DFT results

compound, case, functional, remark, long-range migration barrier from the deepest site (charge +1) [eV]
H at an interstitial site in amorphous In-Ga oxide (In:Ga = 1:5 at. ratio), 180-atom sample no. 5, DD-PBE0, "a learned potential made the glass; the activation energy is too high, to judge by measurements", 1.48
H interstitial in 3:1:2 (In:Ga:Zn) amorphous In-Ga-Zn oxide, mean over samples, HSE06 (relaxed in HSE06), "a learned potential made the glass; the activation energy is too high, to judge by measurements", 1.30